HSE06 predicts that interstitial Pt in beta-Si3N4 (P63/m) (charge +1, spin 1/2, about Ci symmetry, nucleus: Si with 4 N at 1.71 to 1.77 Å, 2.8 Å from the atom with the most spin, mean of 2 alike) has a net spin within the atom's Voronoi cell of -0.002 electrons, a s-orbital spin population in the atom's PAW sphere of -0.001 electrons, a Np↑ − Np↓ in the atom's PAW sphere of -0.002 electrons and a d contribution to the site's PAW-sphere spin magnetisation of 0.001 electrons.

r2SCAN + T-matrix and Boltzmann transport gives V_O in m-zirconia (threefold-coordinated O site, +2 charge state, free-carrier scattering neglected, defect concentration 1×10²⁰ cm⁻³, directionally averaged) (remark: this method missed its lab check on dopants that give free carriers; the defect's scattering is probably a little low; the host's anharmonic force constants fit less well than usual; a lower structure may have been missed; this charge state may not be the stable one) a phonon thermal conductivity at 200 K of 13.1 W/(m K), a phonon thermal conductivity at 400 K of 7.04 W/(m K) and a phonon thermal conductivity at 600 K of 5.05 W/(m K).

r2SCAN with HSE06 band edges gives a Sb dopant on a Mg site (SbMg) in rock-salt magnesium oxide a most positive stable charge state of 3 e and a lowest stable charge state q of -1 e.

rev-vdW-DF2 predicts that CH3CH(CH2)OH/Mo(110) (remark: this method missed its lab check) has a formation energy referenced to gas-phase CH4, H2O and H2 of 1.29 eV.